formula & symmetry & method & energy of formation [eV/atom] \\
\hline
La$_{2}$Pt$_{4}$GeSb$_{3}$ & P$\bar{4}$m2, no. 115 & DFT (r2SCAN) & -0.99 \\
BaLaBiO$_{4}$ & Imma, no. 74 & DFT (r2SCAN) & -2.55 \\
Sc$_{4}$GeC$_{2}$ & Cmcm, no. 63 & DFT (r2SCAN) & -0.74 \\
MnPd$_{8}$Cu$_{2}$ & C2/m, no. 12 & DFT (r2SCAN) & -0.17 \\